PBEsol with spin–orbit coupling gives tetragonal Pt2Si a maximum phonon energy of 54 meV.
r2SCAN meta-GGA predicts that Al3 Ca3 Ge2 Pt1 (P-62m) has a maximum phonon energy of 42 meV.